Calculations on cubic LaTi2Al20 (Fd-3m) with DFT (r2SCAN) yield a 450 nm reflectance of 66 %, a 550 nm reflectance of 71 %, a 633 nm reflectance of 73 % and a 650 nm reflectance of 74 %. With r2SCAN+rVV10, we obtain for triclinic C15H16N2O4 (P-1) an energy above the convex hull of 169 meV atom⁻¹, an atomisation energy per atom of 4.98 eV per atom and a density of 1.50 g/cm3. Calculations on monoclinic La3CoSi3 (C2/m) with DFT (r2SCAN) yield an electronic density of states at the Fermi level N(EF) of 0.53 per eV per atom. With DFT (r2SCAN), we obtain for orthorhombic Ca3RhPd (Fmmm) a 450 nm reflectance of 47 %, a 550 nm reflectance of 47 %, a 633 nm reflectance of 46 % and a 650 nm reflectance of 46 %. With r2SCAN+U, we obtain for Ni2Mn3W(PO4)6 (P1) a hole effective mass mh* at 17° to the [01−1] axis of 9.9 mₑ and a mh at 18° to [100] of 18 mₑ. With DFT (r2SCAN), we obtain for monoclinic CaMg3Zn3 (P2_1/m) a volume per atom of 21.5 Å^3/atom. With DFT (r2SCAN), we obtain for tetragonal Ti4FeCu (P4/mmm) a resistivity × MFP, worst axis of 36.4 ×10⁻¹⁶ Ω m². With DFT (r2SCAN), we obtain for trigonal Pd6BP (P-31c) an ωp of 3.09 eV, a root mean square (RMS) electron velocity on the Fermi surface of 3.58 ×10⁵ m/s, a ρ0λ product of 21.5 ×10⁻¹⁶ Ω m², a minimum plasma frequency of 3.06 eV, a plasma frequency along the direction where it is highest of 3.15 eV and a ρλ product along the best axis of 20.0 ×10⁻¹⁶ Ω m². Calculations on monoclinic K2TlNpBr6 (P2_1/c) with hybrid DFT (HSE06) yield a theoretical bandgap energy of 3.63 eV. Calculations on rhombohedral Na4MgF6 (R-3c) with DFT (r2SCAN) yield a Mg–F nearest-neighbor distance of 1.96 Å and a Na–F nearest-neighbor distance of 2.26 Å. Calculations on monoclinic RbCdAsO4 (P2_1/m) with DFT (r2SCAN) yield an electron occupation of the 4p subshell per arsenic atom of 1.2, a mean energy of the filled arsenic 4p states measured from the valence band edge of -3.97 eV, an electron occupation of the 2p subshell per oxygen atom of 5.1 and a mean energy of the filled oxygen 2p states measured from the valence band edge of -1.86 eV. With DFT (r2SCAN), we obtain for monoclinic Ca3Cu4Zn2 (C2/m) a Vzz(Zn) of 2.46 ×10²¹ V/m², an EFG asymmetry parameter η at the Zn site of 0.44, a Zn quadrupolar coupling constant CQ (absolute value) of 7.25 MHz and a position of the highest-frequency peak in the zinc NQR spectrum of 2.10 MHz. Calculations on orthorhombic MoNi6Pt (Fmmm) with DFT (r2SCAN) yield a theoretical band gap with SOC of 0.00 eV. Calculations on tetragonal Na4US5 (I4/m) with r2SCAN + spin-orbit coupling yield a valence-band spin splitting Δv of 0.00 meV, a linear-in-k valence-band spin-splitting parameter of 0.00 eV Å, a SOC-induced conduction-band spin splitting of 0.00 meV and a conduction-band spin-splitting coefficient α of 0.00 eV Å. With DFT (r2SCAN), we obtain for tetragonal Sc4CoCu (P4/mmm) a highest spin moment in any atom-centred sphere of 1.40 Bohr magnetons. Calculations on hexagonal Ba2Mg2GeSi (P-6m2) with r2SCAN + spin-orbit coupling yield a valence-band ΔSO of 0.13 eV, a valence-band spin splitting Δv of 0.00 meV, a SOC-induced conduction-band spin splitting of 0.00 meV and a conduction-band spin-splitting coefficient α of 0.08 eV Å. Calculations on La3Mg4Pt4 (Immm) with DFT (r2SCAN) yield an energy width ΔE of the hyperbolic window of 0.00 eV and an avg. Im ε_inter for λ from 800 to 2500 nm of 44. Calculations on hexagonal ScPdSb (P6_3mc) with DFT (r2SCAN) yield an onset of interband transitions of 0.34 eV, a solar absorptance at zero transmittance of 54 %, a daylight transmittance of a 10 nm film of 23 %, an energy width ΔE of the hyperbolic window of 0.00 eV and an avg. Im ε_inter for λ from 800 to 2500 nm of 15. With DFT (r2SCAN), we obtain for tetragonal YFeIrSi2 (I-4m2) a logarithmic derivative of the magnetic moment with respect to volume of 6.91 and an incompressibility K of 142 GPa. With DFT (r2SCAN), we obtain for tetragonal Sr2Ga7Ge (P-4m2) an electronic density of states at the Fermi level N(EF) of 0.20 per eV per atom. With DFT (r2SCAN), we obtain for hexagonal RbOsO3 (P6_3/mmc) a conduction-band effective mass of 0.82 mₑ. With DFT (r2SCAN), we obtain for monoclinic VPd6Au3 (P2_1/m) an E_form of -0.17 eV per atom. With hybrid DFT (HSE06), we obtain for tetragonal CdAu2Br4 (I-42m) a theoretical bandgap energy of 1.67 eV. With DFT (r2SCAN), we obtain for SrLaPt2Ge4 (Amm2) a La quadrupolar coupling constant CQ (absolute value) of 19.2 MHz and a position of the highest-frequency peak in the lanthanum NQR spectrum of 3.95 MHz.